DFT results

* Zr<sub>3</sub>GeO<sub>8</sub> (No. 121), Sb replacing Ge (Sb<sub>Ge</sub>), growth conditions giving the lowest defect formation energy: r2SCAN with HSE06 band edges defect formation energy with E<sub>F</sub> halfway between the VBM and CBM 0.74 eV
* BiB3O6 (Pca21), Gd on Bi's site, in the growth that favours it most: r2SCAN with HSE06 band edges (remark: further charges may be stable) defect formation energy with E<sub>F</sub> halfway between the VBM and CBM 0.11 eV
* monoclinic Bi<sub>2</sub>O<sub>3</sub>, Pb replacing Bi (Pb<sub>Bi</sub>), site 4e, (x, y, z) = (0.02, 0.18, 0.36), μ limit with the lowest defect E<sub>form</sub>: r2SCAN with HSE06 band edges defect formation energy with E<sub>F</sub> halfway between the VBM and CBM 0.06 eV
* Nb<sub>3</sub>Sc<sub>11</sub>O<sub>24</sub> (No. 1), Sc interstitial (Sc<sub>i</sub>), growth conditions giving the lowest defect formation energy: r2SCAN with HSE06 band edges (remark: further charges may be stable) defect formation energy with E<sub>F</sub> halfway between the VBM and CBM -0.56 eV
* BiB2O4F (P32), Pb on Bi's site, in the growth that favours it most: r2SCAN with HSE06 band edges defect formation energy with E<sub>F</sub> halfway between the VBM and CBM 0.04 eV
* MoTeO6 (R-3), Nb on Mo's site, in equilibrium with the phases into which the crystal would decompose: r2SCAN with HSE06 band edges defect formation energy with E<sub>F</sub> halfway between the VBM and CBM 0.64 eV
* ordered PbZr<sub>0.75</sub>Ti<sub>0.25</sub>O<sub>3</sub> (No. 1), Nb replacing Zr (Nb<sub>Zr</sub>), 1a position (0.14, 0.69, 0.37), optimal growth conditions for forming this defect: r2SCAN with HSE06 band edges defect formation energy with E<sub>F</sub> halfway between the VBM and CBM -0.47 eV
* Ba13Sn8Si6As22 (I-42m), Mn on Sn's site, in the growth that favours it most: r2SCAN+rVV10 with HSE06 band edges defect formation energy with E<sub>F</sub> halfway between the VBM and CBM 1.07 eV
* tetragonal ErPO<sub>4</sub>, Mn replacing Er (Mn<sub>Er</sub>), growth conditions giving the lowest defect formation energy: r2SCAN with HSE06 band edges defect formation energy with E<sub>F</sub> halfway between the VBM and CBM -0.57 eV
* tetragonal TaYBa<sub>2</sub>O<sub>6</sub>, interstitial H atom (H<sub>i</sub>), growth conditions giving the lowest defect formation energy: r2SCAN with HSE06 band edges defect formation energy with E<sub>F</sub> halfway between the VBM and CBM 0.84 eV
* BaZr(BO3)2 (R-3), La on Ba's site, in the growth that favours it most: r2SCAN with HSE06 band edges (remark: further charges may be stable) defect formation energy with E<sub>F</sub> halfway between the VBM and CBM -0.07 eV
* Ca<sub>2</sub>Ge<sub>7</sub>O<sub>16</sub> (No. 117), Ca interstitial (Ca<sub>i</sub>), growth conditions giving the lowest defect formation energy: r2SCAN with HSE06 band edges (remark: further charges may be stable) defect formation energy with E<sub>F</sub> halfway between the VBM and CBM -0.87 eV